At the MACE-MPA-0 (machine-learned potential) level, Mg₄SSe₂Te (I4̄2m, No. 121) shows a formation energy per atom of -1.20 eV/atom. At the MS2 level, Re₂Mo₂S₂Se₅Te (P3m1, No. 156) (m/n superlattice, m = 2, n = 2) (remark: doubtful: it includes the strain energy of another functional's geometry) shows a formation energy per atom of -0.35 eV/atom. According to DFT-PBEsol, AgNiPdSn (P3m1, No. 156) has a formation energy per atom of 0.04 eV/atom. At the MACE-MPA-0 (machine-learned potential) level, SrBaHf₂O₆ (P4/mmm, No. 123) shows a formation energy per atom of -3.53 eV/atom. According to DFT-PBEsol, ZnInPS (R3m, No. 160) has a formation energy per atom of -0.44 eV/atom. At the DFT-PBE level, Cu₃Sn (P6₃/mmc, No. 194) shows a formation energy per atom of 0.00 eV/atom. In the lab, Cu3Sn (phase not stated) shows a formation enthalpy of -8 kcal/mol (298 K). According to rVV10, a 2D sheet of SnSb₂Te₄ has a formation energy per atom of -0.11 eV/atom. According to PET-MAD-S 1.6 (machine-learned potential), a 2D sheet of TaS₂ (remark: doubtful: it includes the strain energy of another functional's geometry) has a formation energy per atom of -1.19 eV/atom. According to DFT-PBEsol, tetragonal WSi₂ has a formation energy per atom of -0.45 eV/atom. When WSi2 (I4/mmm) is measured, the formation enthalpy is -94.1 kJ/mol, or -0.325 eV/atom (298 K). According to DFT-PBE, ordered Ta₀.₅Nb₀.₅Re (C2/m, No. 12) (remark: doubtful: it includes the strain energy of another functional's geometry) has a formation energy per atom of -0.17 eV/atom. According to PET-OMat-S (machine-learned potential), Ni₂PtSi (Pmm2, No. 25) has a formation energy per atom of -0.34 eV/atom. According to DFT-PBE, Mg2CdZnS4 (C2/m) (remark: doubtful: it includes the strain energy of another functional's geometry) has a formation energy per atom of -0.95 eV/atom. At the PET-OMat-S (machine-learned potential) level, CoPdNi₂Ge₂Si₂ (Pm, No. 6) (m/n superlattice, m = 2, n = 2) shows a formation energy per atom of -0.39 eV/atom. According to DFT-PBE, Mn₆ZnHgCN (P4/mmm, No. 123) (m/n superlattice, m = 2, n = 2) has a formation energy per atom of -0.08 eV/atom. At the DFT-PBE level, FeCoPt2Pd2Ni2 (Pmmm) (2 + 2 superlattice) shows a formation energy per atom of -0.08 eV/atom. According to DFT-r2SCAN, TiNbRe₂ (C2/m, No. 12) has a formation energy per atom of -0.31 eV/atom. At the DFT (LDA) level, Hg₄Se₂TeS (P3m1, No. 156) (m/n superlattice, m = 1, n = 1) (remark: doubtful: it includes the strain energy of another functional's geometry) shows a formation energy per atom of -0.17 eV/atom. At the DFT-PBE level, D0a MoNi₃ shows a formation energy per atom of -0.10 eV/atom. According to PBE+D3(BJ), Ta₂W₂Se₇S (Pm, No. 6) (m/n superlattice, m = 2, n = 2) has a formation energy per atom of -0.71 eV/atom. At the MACE-MPA-0+D3(BJ) (machine-learned potential) level, HfZrCl8 (P-1) (2 + 2 superlattice) shows a formation energy per atom of -2.04 eV/atom. At the DFT-PBEsol level, Mg₃P₂ (Pn3̄m, No. 224) shows a formation energy per atom of -0.47 eV/atom. As measured, Mg3P2 (Ia-3) has a formation enthalpy of -464 kJ/mol (298 K). According to PET-OMat-S (machine-learned potential), ScTlS2 (R-3m) has a formation energy per atom of -1.38 eV/atom. According to PET-OMat-S+D3(BJ) (machine-learned potential), a sheet of InGaS2 has a formation energy per atom of -0.57 eV/atom. According to MACE-MPA-0 (machine-learned potential), Ag₂O (Fm3̄m, No. 225) has a formation energy per atom of 0.03 eV/atom. In experiments on Ag2O (Pn-3m), the formation enthalpy is -31.1 kJ/mol (298.15 K). At the DFT-PBE level, Hf2WMoSi4 (Pmm2) (remark: doubtful: it includes the strain energy of another functional's geometry) shows a formation energy per atom of -0.26 eV/atom. According to SevenNet-0 (machine-learned potential), LaY2AlO6 (R3) has a formation energy per atom of -3.28 eV/atom. At the PET-MAD-S 1.6 (machine-learned potential) level, SnPbSSe (P3m1, No. 156) (m/n superlattice, m = 3, n = 3) shows a formation energy per atom of -0.50 eV/atom. At the DFT-r2SCAN level, LaTeF (P63mc) shows a formation energy per atom of -2.87 eV/atom. At the PBE+D3(BJ) level, Rb₂Li₂SeS (P2₁/m, No. 11) (m/n superlattice, m = 4, n = 4) (remark: doubtful: it includes the strain energy of another functional's geometry) shows a formation energy per atom of -1.28 eV/atom. At the DFT-PBE level, NbWSe₂Te₂ (P3m1, No. 156) (remark: doubtful: it includes the strain energy of another functional's geometry) shows a formation energy per atom of -0.44 eV/atom. At the DFT-r2SCAN level, InAl2As2P (P3m1) shows a formation energy per atom of -0.55 eV/atom. At the DFT-PBEsol level, ordered Mo₀.₅W₀.₅O₃ (P2₁/m, No. 11) (m/n superlattice, m = 2, n = 2) shows a formation energy per atom of -2.11 eV/atom.